Computed values

When LiMn2CuAs2 (space group P-4m2) is calculated with DFT-r2SCAN, the calculated smallest direct gap is 0.79 eV. When Sr(BrO3)2 (space group Fdd2) is calculated with DFT-HSE06, the calculated smallest direct gap is 6.22 eV. We ran DFT-HSE06 on Sr3La2Al2O7(O2)2 (space group I4/mmm) and found that its calculated smallest direct gap is 4.59 eV. When CsCaAlF6 (space group F-43m) is calculated with DFT-HSE06, the calculated smallest direct gap is 9.51 eV. When ordered CrSBr0.5Cl0.5 (space group P3m1) is calculated with r2SCAN+rVV10, the calculated smallest direct gap is 1.69 eV. We ran DFT-HSE06 on Ru3As4Te2 (space group P2_1/c) and found that its calculated smallest direct gap is 1.81 eV. We ran DFT-HSE06 on Cs2TlGaF6 (space group Fm-3m) and found that its calculated smallest direct gap is 6.68 eV, its density is 5.48 g/cm^3 and its E_hull (compound itself excluded from the hull) is -14 meV per atom. When AgHgSbSe2S (space group Cmc2_1) is calculated with DFT-HSE06, the calculated smallest direct gap is 1.38 eV. When CsReCl4 (space group P4/mmm) is calculated with DFT-HSE06, the calculated smallest direct gap is 2.83 eV. When LiZrPtAl (space group F-43m) is calculated with DFT-r2SCAN, the calculated smallest direct gap is 1.87 eV. When Ca(OH)2·5H2O (space group P1) is calculated with r2SCAN+D3, the calculated smallest direct gap is 5.31 eV. We ran r2SCAN+U on Cs4CoTiO6 (space group Amm2) and found that its calculated smallest direct gap is 1.84 eV. We ran HSE06+D3 on LuOBr (space group R-3m) and found that its calculated smallest direct gap is 5.19 eV, its density is 7.81 g/cm^3 and its E_hull (compound itself excluded from the hull) is -85 meV per atom. When RbNaSnSe2 (space group Pnma) is calculated with DFT-HSE06, the calculated smallest direct gap is 0.83 eV. When TiIBr2 (space group Cmcm) is calculated with r2SCAN+D4, the calculated smallest direct gap is 0.56 eV. We ran r2SCANh on BaHgO2 (space group P6_3/mmc) and found that its calculated smallest direct gap is 4.07 eV, its density is 6.69 g/cm^3 and its E_hull (compound itself excluded from the hull) is 38 meV per atom. We ran DFT-HSE06 on Na2Ge3P3 (space group C2/m) and found that its calculated smallest direct gap is 2.07 eV. When ordered Sr0.2Ca0.8O (space group I4/m) is calculated with DFT-HSE06, the calculated smallest direct gap is 5.23 eV, the density is 3.76 g/cm^3 and the E_hull (compound itself excluded from the hull) is 22 meV per atom. We ran DFT-HSE06 on Rb2SnO3 (space group Cmcm) and found that its calculated smallest direct gap is 4.01 eV. When Na3P (Na3As type, P63/mmc) is measured, the density is 1.75 g/cm³ (X-ray density). When Na3P (space group Fm-3m) is calculated with DFT-HSE06, the calculated smallest direct gap is 1.35 eV, the density is 2.00 g/cm^3 and the E_hull (compound itself excluded from the hull) is 55 meV per atom. We ran r2SCAN+U on K3Cr4F12 (space group Pmm2) and found that its calculated smallest direct gap is 0.66 eV. When KCu2NbS4 (space group Ama2) is calculated with DFT-HSE06, the calculated smallest direct gap is 2.76 eV. We ran r2SCAN+rVV10 on K3OsN3 (space group Cmcm) and found that its calculated smallest direct gap is 2.58 eV. When Tl2CdSe2 (space group Ibam) is calculated with DFT-HSE06, the calculated smallest direct gap is 1.47 eV. We ran DFT-HSE06 on VO(PO4) (space group P4/n) and found that its calculated smallest direct gap is 3.37 eV. When ordered InTe0.5S0.5 (space group Pmn2_1) is calculated with r2SCAN+rVV10, the calculated smallest direct gap is 1.49 eV. When K2ZnSiTe4 (space group I-42m) is calculated with DFT-HSE06, the calculated smallest direct gap is 1.85 eV. We ran DFT-r2SCAN on LiBa4Bi3O12 (space group Im-3m) and found that its calculated smallest direct gap is 1.05 eV. We ran DFT-HSE06 on YbZnF4 (space group I4_1/a) and found that its calculated smallest direct gap is 0.54 eV. We ran DFT-HSE06 on Sb2OS2 (space group Pmmn) and found that its calculated smallest direct gap is 1.41 eV. We ran DFT-HSE06 on Li2SnO3 (space group C2/m) and found that its calculated smallest direct gap is 5.29 eV. We ran DFT-HSE06 on LaCuTiO4 (space group Cmme) and found that its calculated smallest direct gap is 2.08 eV.